Computed values

BaScSb (P4/nmm) | LDA (remark: doubtful: the average over energy may be far from the value at the Fermi level itself, and can even change the other way) | density of states within about 0.4 eV of the Fermi level: 1.364 states/eV per atom